{"formula": "amorphous In-Zn oxide (In:Zn = 1:1)", "case": "In atom (bonded to 6 O; to 5 O without the defect; 2.91 Å from the defect) at an O vacancy (charge +2; the missing O was bonded to 2 In and 1 Zn; nearest metals In at 2.1 Å, Zn at 2.2 Å, In at 2.3 Å, Zn at 2.9 Å and In at 2.9 Å)", "xc": "HSE06 on r2SCAN geometries", "remark": "such values missed their lab check, which had only other elements; a learned potential made the glass", "quadrupole coupling C_Q of ¹¹⁵In [MHz]": -211}
{"formula": "W (wolfram)", "sg": "Im-3m", "case": "one bromine atom captured by a single vacancy, Br coordinated by 14 W", "xc": "r2SCAN meta-GGA", "shortest Br-W distance [Å]": 2.77, "distance of Br from the nearest ideal W site (a vacated one) [Å]": 0.00}
{"formula": "amorphous WO3, OH coverage 4.1 nm⁻² (native WOx model)", "case": "reaction HfI4 → HfI3* + I*, surface cell area 1.46 nm², p = 10 Pa", "xc": "transition-state theory on r2SCAN+rVV10", "remark": "this method missed its lab check on sticking probabilities; from a constrained structure, not a true saddle; one patch of a glass that a learned potential made; with estimated vibrations", "log10 of the prefactor of the reaction from the adsorbed state in s⁻¹ (250 °C)": 12.3, "log10 of the rate constant of the reaction from the adsorbed state in s⁻¹ (250 °C)": 10.7}
{"formula": "V2CAs", "sg": "P63/mmc", "case": "r2SCAN structure", "xc": "HSE06 + Boltzmann transport with a constant mean free path", "remark": "the same calculation in r2SCAN missed its lab check", "apparent carrier density from the size of the mean Hall coefficient at 295 K [×10²² cm⁻³]": 4.68, "Hall mobility at 295 K per nm of mean free path [cm²/(V s)]": 1.07}
{"formula": "NiAl (nickel monoaluminide)", "sg": "Pm-3m", "case": "Zr substituting for Ni at the (110) antiphase boundary, R = 1/2[1-11], after in-plane sliding away from the ideal structure", "xc": "r2SCAN meta-GGA", "distance from Zr to its nearest atom (on the site nearest the fault plane) [Å]": 2.59, "Bader charge of Zr (far from the fault) [e]": 0.82, "distance from Zr to its nearest atom (far from the fault) [Å]": 2.666, "relaxation volume (far from the fault) [Å³]": 17.0}
{"formula": "amorphous 5:1:3 indium-gallium-zinc oxide", "case": "O atom (bonded to 2 In and 2 Zn; 3.85 Å from the defect) at interstitial H (charge -1; as a hydroxyl; nearest metals Ga at 2.4 Å, In at 2.4 Å, In at 2.7 Å, Ga at 2.9 Å and In at 2.9 Å)", "xc": "HSE06 on r2SCAN geometries", "remark": "such values missed their lab check; a learned potential made the glass; the structure isn't a minimum in HSE06; metals trap two of the electrons, and in HSE06 such forms are almost never as stable as charge +1; includes a lasting rearrangement of the glass", "quadrupole coupling C_Q of ¹⁷O [MHz]": 1.90}
{"formula": "WSi2 (tungsten silicide)", "sg": "I4/mmm", "case": "lanthanum at the silicon position (La_Si)", "xc": "optB86b-vdW on r2SCAN geometries", "remark": "not checked against measurements; may not be converged with the cell's size", "solution energy (against bulk La and bulk Si) [eV]": 5.22}
{"formula": "6.25 cat.% La + 3.12 cat.% Ce co-doped tetragonal ZrO2 (P42/nmc) with compensating O vacancies on 1.56% of O sites", "case": "zero stress, one Zr29La2CeO63 special quasirandom structure (SQS)", "xc": "HSE06 on r2SCAN+rVV10 geometries", "remark": "not checked against measurements", "highest filled level relative to the polar Pca21 phase's (aligned at the anions) [eV]": -0.12, "lowest empty level relative to the polar Pca21 phase's (aligned at the anions) [eV]": -0.10}